{"compound": "ordered Sc0.5In0.5N (0 0 1)", "space_group": "I41/amd", "system": "t_film = 6.8 Å", "method": "PBEsol", "surface energy [J/m2]": 1.1}
{"compound": "Pd", "space_group": "Fm-3m", "system": "(001) surface, 7.8 Å film", "method": "BLYP", "remark": "doubtful: it includes the strain energy of another functional's geometry", "surface energy [J/m2]": 1.0, "experimental value": "Pd (fcc, Fm-3m): mean surface energy = 2.1 J/m²"}
{"compound": "ordered Mg0.5Cd0.5S (11-20)", "space_group": "P3m1", "system": "t_film = 8.1 Å", "method": "PBEsol", "remark": "doubtful: it includes the strain energy of another functional's geometry", "surface energy [J/m2]": 0.5}
{"compound": "YSc4N5", "space_group": "C2/m", "system": "(100) surface, 9.3 Å film", "method": "PET-OMat-S+D3(BJ) (machine-learned potential)", "surface energy [J/m2]": 3.3}
{"compound": "rock-salt titanium(IV) carbide (0 0 1)", "space_group": "Fm-3m", "system": "t_film = 12.9 Å", "method": "WC", "remark": "doubtful: it includes the strain energy of another functional's geometry", "surface energy [J/m2]": 1.9, "experimental value": "TiC (Fm-3m): mean surface energy = 1.19 J/m² (polycrystal)"}
{"compound": "ScHf4N5 (scandium hafnium nitride)", "space_group": "I4/m", "system": "(0 0 1) face, t_film = 9.0 Å", "method": "MACE-MPA-0 (machine-learned potential)", "surface energy [J/m2]": 1.4}
{"compound": "KNaGe7 (potassium sodium germanide)", "space_group": "P3m1", "system": "(11-20) face, t_film = 12.6 Å", "method": "r2SCAN", "remark": "doubtful: it includes the strain energy of another functional's geometry", "surface energy [J/m2]": 0.2}
{"compound": "Nb3Ga2", "space_group": "P4/mbm", "system": "(100) surface, 6.9 Å film", "method": "PBE", "surface energy [J/m2]": 2.4}
{"compound": "RuIr", "space_group": "R-3m", "system": "(11-20) surface, 4.1 Å film", "method": "revPBE", "remark": "doubtful: it includes the strain energy of another functional's geometry", "surface energy [J/m2]": 2.7}
{"compound": "Ir-Pd compound Ir2Pd3", "space_group": "Immm", "system": "(0 0 1) face, t_film = 13.6 Å", "method": "vdW-DF-cx", "remark": "doubtful: it includes the strain energy of another functional's geometry", "surface energy [J/m2]": 2.4}
{"compound": "WMo3", "space_group": "P4/mmm", "system": "(110) surface, 8.9 Å film", "method": "EAM (force field)", "surface energy [J/m2]": 2.3}
{"compound": "MgZn2O3 (magnesium zinc oxide)", "space_group": "Imm2", "system": "(0 1 0) face, t_film = 19.4 Å", "method": "LDA", "remark": "doubtful: it includes the strain energy of another functional's geometry", "surface energy [J/m2]": 1.2}
{"compound": "Nb2O5 (diniobium pentoxide)", "space_group": "Pmmn", "system": "(1 0 0) face, t_film = 9.5 Å", "method": "PBEsol", "surface energy [J/m2]": 0.8}
{"compound": "Ge2 Se1 Sn1 Te2 (11-20)", "space_group": "P3m1", "system": "t_film = 6.3 Å", "method": "PET-OMAD-S (machine-learned potential)", "surface energy [J/m2]": 0.5}
{"compound": "IrNiSi2 (iridium nickel silicide)", "space_group": "Pmc21", "system": "(0 1 0) face, t_film = 17.9 Å", "method": "PBE", "surface energy [J/m2]": 2.6}
{"compound": "C1 N2 Nb3 (11-20)", "space_group": "P-6m2", "system": "t_film = 6.0 Å", "method": "MACE-MPA-0 (machine-learned potential)", "surface energy [J/m2]": 2.2}
{"compound": "Ge1 Si1 Ta1 (0001)", "space_group": "P3212", "system": "t_film = 4.4 Å", "method": "PBEsol", "surface energy [J/m2]": 2.1}
{"compound": "FeSb2", "space_group": "Pnnm", "system": "(001) surface, 8.3 Å film", "method": "PET-OMat-S (machine-learned potential)", "surface energy [J/m2]": 0.9}
{"compound": "rock-salt titanium(III) nitride (1 1 0)", "system": "t_film = 7.5 Å", "method": "BLYP", "remark": "doubtful: it includes the strain energy of another functional's geometry", "surface energy [J/m2]": 2.3}
{"compound": "α-quartz SiO2", "space_group": "P3121", "system": "(0001) surface, 10.9 Å film", "method": "LDA", "remark": "doubtful: it includes the strain energy of another functional's geometry", "surface energy [J/m2]": 2.6, "experimental value": "SiO2 (quartz, P3121): mean surface energy = 0.78 J/m² (powder)"}
{"compound": "Al-Cu compound AlCu", "space_group": "R-3m", "system": "(11-20) face, t_film = 7.0 Å", "method": "PET-MAD-S 1.6 (machine-learned potential)", "surface energy [J/m2]": 1.4}
{"compound": "beta-Si3N4", "space_group": "P63/m", "system": "(0001) surface, 5.9 Å film", "method": "PBEsol", "remark": "doubtful: it includes the strain energy of another functional's geometry", "surface energy [J/m2]": 2.9, "experimental value": "Si3N4 (phase not stated): mean surface energy = 1.8 J/m² (clean powder surface)"}
{"compound": "MnP-type NiSi", "space_group": "Pnma", "system": "(001) surface, 13.8 Å film", "method": "r2SCAN", "remark": "doubtful: it includes the strain energy of another functional's geometry", "surface energy [J/m2]": 2.1}
{"compound": "rutile germanium(IV) oxide (0 0 1)", "system": "t_film = 7.3 Å", "method": "MACE-MPA-0 (machine-learned potential)", "surface energy [J/m2]": 2.0}